When the etch step (*O)3SiF + HCl(g) → (*O)2SiClF + *OH (HCl breaking the Si-O back bond) on amorphous SiO2 with 1.4 × 10¹⁴ free OH groups/cm² (at the Si that starts bonded to F at 1.58, O at 1.63, O at 1.63 and O at 1.65 Å, whose 1.65 Å bond breaks, 1.45 nm² cell) is calculated with transition-state theory on HSE06-D3(BJ)//r2SCAN+rVV10 with a ωB97M-V cluster correction (remark: r2SCAN+rVV10 missed its lab check on barriers; one patch of a glass that a learned potential made; one site of one small amorphous model; other bonds change too; the surface is metastable, as it has a lower form), the log10 reaction rate (s⁻¹ per free site, from gas, 1 Torr, 25 °C) is -16.4, the log10 reaction rate (s⁻¹ per free site, from gas, 1 Torr, 250 °C) is -8.4, the log10 reaction rate (s⁻¹ per free site, from gas, 1 Torr, 600 °C) is -4.1, the log10(k/s⁻¹) for barrier crossing from the adsorbed state at 25 °C is -12.5, the log10(k/s⁻¹) for barrier crossing from the adsorbed state at 250 °C is -1.9 and the log10(k/s⁻¹) for barrier crossing from the adsorbed state at 600 °C is 3.7.

When InGaZnO4 (R3m) with Y on 6.25% of the Ga sites (7.7×10²⁰ cm⁻³) (crystal with Ga and Zn in separate layers, periodic array of neutral dopants, at the undoped r2SCAN lattice, no spin-orbit coupling) is calculated with TASK on r2SCAN geometries (remark: not checked against measurements), the EV(doped) − EV(undoped) with the host cores aligned is 0.011 eV, the unfolded spectral weight of the valence band maximum is 98 %, the Y character at the top of the valence band is 0.1 %, the CBM energy of the doped crystal relative to the pristine CBM, after alignment at the host cores is 0.080 eV, the remaining spectral weight at the bottom of the conduction band is 96 % and the Y character at the bottom of the conduction band is 0.6 %.

When an In atom (bonded to 6 O; 3.66 Å from the defect) at interstitial H (charge +1; as a hydroxyl; nearest metals In at 2.5 Å, In at 2.6 Å, In at 2.7 Å, In at 2.8 Å and In at 3.0 Å) in amorphous In2O3 (a-In2O3) is calculated with r2SCAN meta-GGA (remark: not checked against measurements; a learned potential made the glass; without the cell's charged background, about 0.2 eV higher per unit of positive charge; with the core hole its sign may differ), the initial-state In 1s core-level shift (CLS) from the mean In binding energy in the defect-free film is 0.12 eV and the initial-state In 1s core-level binding energy shift relative to the same atom in the defect-free structure is 0.02 eV.

We ran B3LYP-D4/C-PCM on the splitting of the germanium–hydrogen bond of GeH(SiH3)2–H (a cluster mimicking SiGe) by HF dissolved in water (3 further explicit waters, etchant at 1 mol/L, direct path with no adduct) (remark: this method missed its lab check; ωB97M-V's barriers for Ge and SiGe are far above those from measured etch rates) and found that its ΔG at 25 °C from the lower to the upper of the two points defining the ωB97M-V barrier is 145.6 kJ mol⁻¹.

We ran r2SCAN meta-GGA on wurtzite AlN with 33.3% Lu on the cation sublattice ((0001) film at -1% biaxial strain, one quasi-random Al32Lu16N48 cell) (remark: the same calculation in r2SCAN+rVV10 missed its lab check) and found that its ion-clamped dielectric constant perpendicular to c is 4.99 and its out-of-plane optical dielectric constant (parallel to c) is 5.15.

We ran LDA on r2SCAN+rVV10 geometries on a shorted thin-film capacitor of wurtzite-structured Ga0.67Sc0.33N(0001) with Ta-terminated TaN(111) as top and bottom electrodes (8 cation planes thick, ordered alloy with zigzag chains of the rarer cation, rock-salt TaN strained to fit the film, single domain) (remark: the same calculation in HSE06 missed its lab check; the electrode is strained by up to 6.5%; an interface reacted) and found that its electron injection barrier at the electrode from which the polarization points away is 1.58 eV, its electron barrier height for polarization directed toward the interface is 0.89 eV, its hole barrier Φh at the interface with negative bound polarization charge is 1.46 eV and its hole barrier Φh at the interface with positive bound polarization charge is 2.15 eV.

When a Cl atom (bonded to Si, and to Ti of the surface; one of 2 alike) of intact adsorbed SiCl4 on clean C54 TiSi2(001) surface (coverage 0.64 per nm²) is calculated with r2SCAN ΔSCF on r2SCAN+rVV10 geometries (remark: not checked against measurements; the thin slab distorts; the surface is metastable, as it has a lower form; at best metastable, as a reacted form is lower), the Cl 2p3/2 core-level shift (CLS) from Cl bound to Si in gas-phase SiCl4 after conversion to the vacuum scale by adding the adsorbate-free surface's work function is -1.87 eV, the initial-state part of BE(Cl 2p3/2) + Φ(adsorbate-free surface) − BE(2p3/2 of Si-bonded Cl in SiCl4 gas) is 0.99 eV and the Cl 2p3/2 final-state shift (screening part only) vs. Si-bonded Cl in SiCl4(g), after adding the adsorbate-free surface work function is -2.86 eV.

We ran HSE06 at r2SCAN's lattice on the O_i–Al_Si pair in diamond cubic silicon in Fd-3m, no. 227 (charge -1, C1 but nearly Cs symmetry, local vibrational mode: the highest of 2, an asymmetric Si-O-Al stretch) and found that its harmonic vibrational frequency (64-site supercell, single k-point) is 1110 cm-1.

We ran LAK on r2SCAN geometries on a Ga atom (bonded to 4 O; 3.21 Å from the defect) at an O vacancy holding one H (charge +1; as H on metal; the missing O was bonded to 2 In and 1 Ga; nearest metals Ga at 1.7 Å, In at 2.0 Å, In at 2.4 Å, Ga at 3.3 Å and Zn at 3.8 Å) in low-density a-InGaZnO4 (ρ = 4.75 g/cm³) (remark: such values missed their lab check; a learned potential made the glass) and found that its ⁷¹Ga C_Q is 12.1 MHz.

When a Cu_Si center in NbSi2 (niobium disilicide) in P6222, no. 180 is calculated with LAK + defect scattering theory (remark: not checked against measurements), the average residual resistivity per at.% over crystal directions, dilute limit is 32.7 μΩ cm per at.%.

When a Si atom (bonded to 3 N at 1.87 to 1.97 Å; 0.0 Å from the defect's centre; 2.3 Å into the amorphous Si3N4 from the interface) at a Si dangling bond (backed by three N) (charge -1; 2.3 Å into the amorphous Si3N4 from the interface) in a stack of SiO2 on Si3N4 (model 2) is calculated with r2SCAN ΔSCF on HSE06 geometries (remark: atoms' shifts narrowly missed their lab check; one small model of the interface; the frozen core made Si's shifts 12% too large in test molecules), the ΔEB(Si 2p) relative to the same atom in the defect-free system is -2.24 eV.

When an Ir_In center in zinc-blende indium phosphide (net spin 2 μB at charge 0 and 3 μB at charge -1) is calculated with HSE06 + one-dimensional multiphonon theory (remark: the spin is unsure; such values missed their lab check badly, and real capture can be far faster), the electron capture cross-section σn at room temperature via direct multiphonon emission, defect charge q = 0 before capture is 6e-17 cm², the electron capture cross-section σn at 150 K via direct multiphonon emission, defect charge q = 0 before capture is 4.7e-17 cm², the electron capture cross-section σn at 450 K via direct multiphonon emission, defect charge q = 0 before capture is 6e-17 cm², the direct multiphonon rate coefficient for electron capture at room temperature into the defect with initial charge q = 0 is 2.5e-09 cm³/s and the apparent activation energy for thermally activated electron capture, from σn(T) near 300 K, capture at charge 0 is 0.00 eV.

When the aqueous oxidation of the Ge-Ge bond of GeH2(OH)-GeH3 (a cluster model of germanium) by peracetic acid (3 further explicit waters, etchant at 1 mol/L, multistep oxidation) is calculated with LC-ωPBE-D3(BJ)/SMD//B3LYP-D4 (remark: this method missed its lab check), the Gibbs energy change ΔG for forming the prereaction complex from the separated reactants at 25 °C is 20.5 kJ mol⁻¹, the free energy of activation from the separated reactants to the first transition state at 25 °C (Ge–O bond formation with 4 hydrogen transfers) is 76.9 kJ mol⁻¹, the G(adduct intermediate) − G(separated reactants) at 25 °C is 21.2 kJ mol⁻¹, the relative Gibbs energy of TS2 at 25 °C (forming Ge–O, breaking Ge–Ge and O–O, 4 H transfers, separated reactants = 0) is 135.2 kJ mol⁻¹ and the G_rel of the product complex (25 °C, reference: infinitely separated reactants) is -360.8 kJ mol⁻¹.

When the reactant complex of the gas-phase protolysis RhCl(PF3)2 + HCOOH → Rh(HCOO)(PF3)2 + HCl (singlet) is calculated with PW6B95-D3(BJ)//ωB97X-D3(BJ) (remark: not checked against measurements), the enthalpy at 298 K with respect to the infinitely separated reactants is -120.8 kJ mol⁻¹.

We ran transition-state theory with Eckart tunneling on PBE0-D3(BJ)//ωB97X-D3(BJ) on the gas-phase reaction HfCl4 + Si(NH2)(OSiH3)3 → Hf(NH2)Cl3 + SiCl(OSiH3)3 (second reactant: a molecular model of an amino group on oxide; surface modeled: silicon oxynitride) (remark: not checked against measurements; the pair has a much lower bound form, so the molecule may stay on the site instead; another of the model's groups binds in the highest saddle, which may lie too low; overstated, as the saddle lies below the reactants) and found that its log10 k at 100 °C (high-pressure limit, k in cm³ molecule⁻¹ s⁻¹) is -18.5, its log10 k at 200 °C (high-pressure limit, k in cm³ molecule⁻¹ s⁻¹) is -18.4, its log10 k at 300 °C (high-pressure limit, k in cm³ molecule⁻¹ s⁻¹) is -18.2 and its log10 k at 400 °C (high-pressure limit, k in cm³ molecule⁻¹ s⁻¹) is -18.1.

When SiH2Cl2 on Co(0001)-(1×1)-H with H in fcc hollow sites (coverage 1.19 per nm², intact) is calculated with r2SCAN+rVV10, the shortest adsorbate-surface Cl(ads)···Co(surf) contact (non-bonded) is 3.86 Å, the maximum adsorption-induced Si–Cl bond length change is 0.003 Å and the maximum adsorption-induced Si–H bond length change is -0.001 Å.

When one V atom on a free-standing 1H-MoS2 sheet with a MoS3 vacancy complex cut from the top side, three S neighbours of the missing Mo being absent is calculated with rev-vdW-DF2 on r2SCAN+rVV10 geometries (remark: the same calculation in r2SCAN+rVV10 missed its lab check; the top is a crossing of two electronic states), the saddle-point energy for passing through, measured from the free-atom limit is -6.55 eV and the energy difference between the penetration transition state and an adatom on the pristine sheet, positive if the transition state is higher is -3.89 eV.

When atomic oxygen adsorbed on the (111) surface of Cu (copper) in Fm-3m, no. 225 (unreconstructed, with the B step (close-packed, with a triangular microfacet), on the vicinal (332) surface with terraces 11.7 Å wide, one O per 7.6 Å of step, with O in the terrace's middle, in an fcc hollow, bonded to 3 Cu of the terrace) is calculated with DFT (PBEsol), the Δz above the unrelaxed top layer of the terrace is 1.11 Å and the shortest oxygen-copper distance is 1.87 Å.

When an O atom (bonded to 4 Zn at 1.95 to 2.02 Å) in amorphous mixed oxide of indium, gallium and zinc in the atomic proportions 1:1:4 (defect-free, quenched sample 3) is calculated with r2SCAN meta-GGA (remark: such values missed their lab check; a learned potential made the glass), the C_Q(¹⁷O) is 1.39 MHz and the EFG asymmetry parameter η is 0.83.

When the reaction Ru(tmm)(CO)3 → Ru(tmm)(CO)2* + CO (Ru(tmm)(CO)3 = tricarbonyl(trimethylenemethane)ruthenium) at a full inhibitor layer of acetic acid (bound by AcOH + OH* → C2H3O2* + H2O; 5.4 per nm²), less one molecule per cell, on a-Al2O3 with an OH site density of 7.2 sites/nm² (1.11 nm² cell, gas at 10 Pa) is calculated with transition-state theory on rev-vdW-DF2//r2SCAN+rVV10 (remark: not checked against measurements; from a constrained structure, not a true saddle; one patch of a glass that a learned potential made; the final products' energy is unknown; the reference layer relaxed to a lower form; the slab has a lower form; with estimated vibrations), the log10 of the net rate per site in s⁻¹ at 150 °C, for this reaction in the absence of competing ones is -36.5, the log10 of the net rate per site in s⁻¹ at 250 °C, for this reaction in the absence of competing ones is -29.6 and the log10 of the net rate per site in s⁻¹ at 350 °C, for this reaction in the absence of competing ones is -24.9.

When a freestanding 1.37 nm thick membrane with (100) surface orientation, made of ZrN (zirconium nitride) in Fm-3m, no. 225 (6 atomic layers) is calculated with RPBE on rescaled r2SCAN geometries, the density of states at the Fermi level is 0.285 states/(eV atom).

We ran rev-vdW-DF2//r2SCAN+rVV10 on the reaction Zn* + 2 HCOOH(g) → Zn vacancy holding 2 H + Zn(HCOO)2(g) at a top Zn atom (originally bonded to 3 O) on bare wurtzite ZnO(10-10) (1.34 nm² cell) (remark: r2SCAN+rVV10 missed its lab check on which materials etch) and found that its overall reaction energy per atom removed is -0.36 eV.

We ran B2GP-PLYP-D3(BJ)//ωB97X-D3(BJ) on gaseous BMeI (name: iodo(methyl)boron) and found that its adiabatic ionisation potential (AIP) is 6.45 eV.

When the reaction Ru(EtCp)(dmpd) → Ru(dmpd)* + EtCp* (Ru(EtCp)(dmpd) = (2,4-dimethylpentadienyl)(ethylcyclopentadienyl)ruthenium) at a full inhibitor layer of butanethiol (bound by BuSH → C4H9S* + ½ H2; 5.6 per nm²) on bare TiN(100) (1.78 nm² cell, gas at 10 Pa) is calculated with transition-state theory on rev-vdW-DF2//r2SCAN+rVV10 (remark: not checked against measurements; a structure isn't fully relaxed; a surface atom is drawn up, over an unknown barrier; from a constrained structure, not a true saddle; its electronic state is in doubt; the inhibitors move aside, over an unknown barrier; the reference layer relaxed to a lower form; with estimated vibrations), the Arrhenius activation energy referenced to the adsorbed state at 250 °C is 7.93 eV, the log10 of the rate constant from the adsorbed state in s⁻¹ at 250 °C is -62.5 and the log10 of the reaction probability at 250 °C is -78.7.

We ran ωB97X-D3(BJ) on gaseous MoCpF2⁻ (triplet, anion of: (cyclopentadienyl)difluoromolybdenum) and found that its zero-point vibrational energy is 2.346 eV.

We ran r2SCAN + T-matrix and Boltzmann transport on a Co_Si center in 4H-silicon carbide (4H polytype, hexagonal (h) Si site, charge -2, 3 unpaired electrons, no free-carrier scattering, 1e20 defects/cm³, 300 K, relaxation-time approximation) (remark: this method missed its lab check on dopants that give free carriers; the defect's scattering is probably a little low; leaves out scattering by the defect's spin or reorientation) and found that its phonon frequency f_50 at 50% of the accumulated κph is 2.6 THz and its phonon mean free path Λ corresponding to a normalized cumulative thermal conductivity of 50% is 1500 nm.

When gaseous SiEtCl2 (name: dichloro(ethyl)silicon) is calculated with B2GP-PLYP-D3(BJ)//ωB97X-D3(BJ) (remark: not checked against measurements), the VIE is 8.27 eV, the adiabatic ionisation potential (AIP) is 7.12 eV, the vertical electron affinity is 1.21 eV and the anion VDE is 2.83 eV.

When gaseous HfH(NMe2)2 (name: bis(dimethylamido)hydridohafnium) is calculated with ωB97M-V without VV10//ωB97X-D3(BJ) (remark: not checked against measurements), the mean electronic polarisability at zero frequency is 19.3 Å3.

We ran ωB97M-V//PBE0-D3(BJ) on gaseous [V(SMe)4]2 (remark: a ground state's spin is unsure) and found that its energy of the broken-symmetry singlet relative to the triplet is 0.7 kJ mol⁻¹.

When IrSi (iridium monosilicide) in Pnma, no. 62 (0.2 at.% excess Si) is calculated with RPBE + transition-state theory with r2SCAN vibrations (remark: the same calculation in r2SCAN missed its lab check on diffusion in compounds; the perfect crystal would probably distort at 0 K; the crystal distorts easily, so it may depend on the cell; may not be converged with the cell's size; a lower path may exist), the Arrhenius activation energy of the c-axis mass-transport diffusion coefficient of Si (not the tracer coefficient) at 300 °C is 1.85 eV, the lg D of Si parallel to c at 100 °C, mass-transport diffusivity rather than tracer diffusivity, D in cm² s⁻¹ is -29.2, the lg D of Si parallel to c at 300 °C, mass-transport diffusivity rather than tracer diffusivity, D in cm² s⁻¹ is -20.5 and the lg D of Si parallel to c at 400 °C, mass-transport diffusivity rather than tracer diffusivity, D in cm² s⁻¹ is -18.1.

We ran r2SCAN-D4/SMD//B3LYP-D4 on Si–Si bond rupture in aqueous medium with F⁻ as the etching species (silicon represented by the cluster SiH2(SiH3)–SiH3) (1 further explicit water, etchant at 1 mol/L, associative path) (remark: this method missed its lab check; rough, as its top isn't a saddle; with so few waters the separated reactants lie too high, so the etchant seems too reactive) and found that its activation free energy at 25 °C (largest rise from the reactants or any earlier minimum) is 64.6 kJ mol⁻¹ and its per-bond log10 TST rate (rate in s⁻¹) for 1 M etchant at T = 25 °C is 1.5.

We ran transition-state theory on rev-vdW-DF2//r2SCAN+rVV10 (no better than guessing on published processes) on the initial uptake of bis(tert-butylimido)bis(dimethylamido)molybdenum after the inhibitor ethanol (100 Pa; a layer with a one-molecule gap in each cell wherever it stays) on clean TiN(100) vs. a-SiO2 with 4.1 OH/nm² (precursor at 10 Pa) (remark: this method missed its lab check on sticking probabilities; first steps on ideal surfaces, not a film's selectivity; one patch of a glass that a learned potential made; the limits are for a further step that takes 1 s or no time; the slab has a lower form; this approach missed its lab check on selectivity; uptake on SiO2 may be too high; uptake on TiN(100) may be too low) and found that its lower-bound log₁₀ uptake-rate ratio, TiN(100)/SiO2, at 150 °C is -33.0, its lower-bound log₁₀ uptake-rate ratio, TiN(100)/SiO2, at 250 °C is -31.1, its lower-bound log₁₀ uptake-rate ratio, TiN(100)/SiO2, at 350 °C is -29.8, its upper bound of the log10 uptake-rate ratio of TiN(100) to SiO2 at 150 °C is -30.4, its upper bound of the log10 uptake-rate ratio of TiN(100) to SiO2 at 250 °C is -26.7 and its upper bound of the log10 uptake-rate ratio of TiN(100) to SiO2 at 350 °C is -24.2.